RPBE gives Cl at the (11-24)[1-100] symmetric tilt grain boundary in hcp Ru (one solute atom per 0.65 nm²) (remark: the same calculation in r2SCAN missed its lab check) a segregation energy at the most stable site, relative to a substitutional site in bulk Ru (negative = favorable segregation) of -1.71 eV.